{"formula": "α-cristobalite SiO2(101) with 4.9 single silanols per nm²", "case": "band of the skeletal bend at C bonded to three C and N (mixed with the skeletal bend at Mo bonded to three N and O; rock of CH3 bonded to C; the 2nd highest in wavenumber of 3 such; one mode per cell) at the reacting site after the step O-H* + Mo(NtBu)2(NMe2)2 → O-Mo(NtBu)2(NMe2)* + HNMe2, 1.6 nm² cell", "xc": "rev-vdW-DF2", "remark": "not checked against measurements; the product may have lower forms", "absolute IR intensity A per cell (E-field perpendicular to the surface) [km/mol]": 0.7}
{"formula": "Si(100)-(2×1), with one OH and one H on each dimer, and every OH on the same side of the row", "case": "band of the Si-O stretch of OH bonded to Hf and Si (one mode per cell) at the reacting site after the step O-H* + HfCl4 → O-HfCl3* + HCl, 1.2 nm² cell", "xc": "GGA-PBEsol", "remark": "not checked against measurements; the product may have lower forms; rough, from few k-points", "sum of the two in-plane components of the infrared intensity per cell [km/mol]": 150}